Crystal	Symmetry	System	Theory	Remark	Result
α-cristobalite SiO2(101) with a single-silanol surface concentration of 4.9 × 10¹⁴ cm⁻²	-	reaction Zr-O-H* + InMe3 → Zr-O-InMe2* + CH4 (next cycle's ligand exchange; following O-H* + ZrCl4 → O-ZrCl3* + HCl and then O-ZrCl3* + H2O → O-ZrCl2(OH)* + HCl and then O-ZrCl2(OH)* + H2O → O-ZrCl(OH)2* + HCl and then O-ZrCl(OH)2* + H2O → O-Zr(OH)3* + HCl; the grafted Zr is bonded to one O and one OH of the surface), calculated in a cell of 1.63 square nanometers	r2SCAN+rVV10	-	vacuum-aligned highest occupied eigenvalue of the initial slab -7.67 eV; E_LUMO − E_vac of the slab before reaction -1.26 eV; outward dipole moment of the cell at the transition state relative to the unreacted surface -0.02 e Å
In-Ga-O in the amorphous phase (In:Ga at. ratio 1:2)	-	O atom (bonded to 3 Ga; 3.75 Å from the defect) at interstitial H (charge -1; as H on metal; nearest metals Ga at 1.8 Å, In at 2.0 Å, In at 2.1 Å, Ga at 3.0 Å and Ga at 3.6 Å)	LAK on r2SCAN geometries	such values missed their lab check; a learned potential made the glass; usually not the lowest form at this charge	C_Q (e²qQ/h) of ¹⁷O 4.75 MHz
In-Ga-O in the amorphous phase (In:Ga at. ratio 1:5)	-	O atom (bonded to 3 Ga; 2.94 Å from the defect) at an O vacancy holding one H (charge +1; as H on metal; the missing O was bonded to 3 Ga; nearest metals Ga at 1.9 Å, Ga at 2.2 Å, Ga at 2.5 Å, Ga at 3.4 Å and Ga at 3.4 Å)	r2SCAN meta-GGA	not checked against measurements; a learned potential made the glass; includes a lasting rearrangement of the glass; without the cell's charged background, about 0.2 eV higher per unit of positive charge; with the core hole its sign may differ	initial-state O 1s core-level shift (CLS) from the mean O binding energy in the defect-free film 0.00 eV; change in the atom's initial-state O 1s binding energy on introducing the defect 0.12 eV
HZO (HfZrO4)	Pc, No. 7	silver-on-hafnium substitution, net magnetization 1 μB (q = 0), 0 μB (q = -1)	HSE06 hybrid DFT	such barriers missed their lab check, and real ones can be far lower	Marcus electron-capture barrier, q = 0 2.39 eV
*HCHO → *HCO + *H on CH3*-precovered Ru(0001), 5.9 CH3* nm⁻²	-	1.02 nm² of surface per periodic cell	rev-vdW-DF2	this method missed its lab check on clean surfaces' barriers	activation energy from the adsorbed reactant 0.12 eV; change in transition-state energy from the clean surface, with both energies relative to the gas 0.24 eV
gaseous Co(C2Me2)(CO)2(NO)	-	name: (2-butyne)dicarbonyl(nitrosyl)cobalt	r2SCAN-D4//ωB97X-D3(BJ)	not checked against measurements; the double hybrid and the other functionals disagree	vertical electron affinity EA_v 0.39 eV; vertical detachment energy of the anion 1.58 eV
reaction Si3H8* → SiH3SiH2* + SiH3* on Si-terminated MnP-type RhSi(011) (axes b < a < c) precovered with 10.1 F per nm²	-	1.58 nm² of surface per periodic cell	RPBE//rev-vdW-DF2	the layer has a lower arrangement that the search missed; the surface itself rearranges; counts from the reactant's rearranged layer; the top may be too high, as its layer is in a higher form than the reactant's; may include a further rebuilding of the surface; only an estimate, as no saddle converged	E_a,app (from the gas-phase reactant) 2.11 eV
splitting of the silicon–hydrogen bond of Si(SiH3)3–H (a cluster mimicking silicon) by HF dissolved in water	-	6 additional explicit water molecules, 1 M etchant, associative mechanism	LC-ωPBE-D3(BJ)/SMD//B3LYP-D4	this method missed its lab check; the change with temperature is unreliable	log10 of the reaction rate per bond in 1/s from the Eyring equation at 80 °C with 1 M etchant -3.4